When AgTlTe (space group #129) is calculated with MACE-MPA-0 (machine-learned potential) (remark: without LO-TO splitting), the highest zone-center phonon frequency is 98 cm⁻¹.